Calculated properties

CCSD(T)//ωB97X-D3(BJ) run on gaseous AlMe(NMe2)2, name: bis(dimethylamido)(methyl)aluminium (remark: not checked against measurements; the ion is at best metastable) finished: electron affinity (adiabatic) = -0.22 eV, negative-ion vertical detachment energy = 0.66 eV